Calculated properties

Compound; Case; Theory; Remark; Result
Rh growth on Rh(111) by thermal ALD, half-cycle A: Rh(CH₂CHCH₂)(CO)₂, half-cycle B: HCOOH; doses: 10 Pa for 2 s then 100 Pa for 10 s, with 5 s purges; a mean-field microkinetic model on r2SCAN+rVV10//rev-vdW-DF2 (worse than guessing on published processes); "this model missed its lab check; the model has no sink for the precursor's carbon, so any that stays limits growth; the slab's lower magnetic state isn't used; no growth of Rh, with solid C favoured; that may be false, as this functional puts deposition too far uphill"; "net Rh gain per ALD cycle at a substrate temperature of 100 °C 0.026 atoms/nm²; net Rh gain per ALD cycle at a substrate temperature of 200 °C 0.13 atoms/nm²"
plasma-free, thermal ALD of MnP-type RhSi on its own Si-terminated (011) face (indexed with b < a < c), dosing [RhCl(PF₃)₂]2 before SiH₃CH₃; doses: 10 Pa for 2 s then 100 Pa for 10 s, with 5 s purges; a mean-field microkinetic model on optB88-vdW//rev-vdW-DF2 (worse than guessing on published processes); "this model missed its lab check; growth from the precursor alone may be false; some by-products' volatility is assumed; saturation is unsure, as dense layers rebuild the surface; no growth of RhSi, with solid C favoured; that may be false, as this functional puts deposition too far uphill"; "net Rh gain per ALD cycle at a substrate temperature of 100 °C 0.00 atoms/nm²; net Si gain per ALD cycle at a substrate temperature of 100 °C 0.00 atoms/nm²; net Rh gain per ALD cycle at a substrate temperature of 200 °C 0.058 atoms/nm²; net Si gain per ALD cycle at a substrate temperature of 200 °C 0.077 atoms/nm²"